## 3C-CSi, N at an interstitial site (N_i), charge state q = 0, spin S = 1/2, defect density 1×10²⁰ cm⁻³
r2SCAN + T-matrix and Boltzmann transport results
remark: this method missed its lab check; leaves out scattering by the defect's spin or reorientation
mean phonon-defect scattering rate at 2 THz (force-constant perturbation only): 0.29 ns⁻¹
mean phonon-defect scattering rate at 3 THz (force-constant perturbation only): 1.8 ns⁻¹
mean phonon-defect scattering rate at 4 THz (force-constant perturbation only): 8.6 ns⁻¹
mean phonon-defect scattering rate at 6 THz (force-constant perturbation only): 160 ns⁻¹
mean phonon-defect scattering rate at 8 THz (force-constant perturbation only): 110 ns⁻¹
mean phonon-defect scattering rate at 12 THz (force-constant perturbation only): 68 ns⁻¹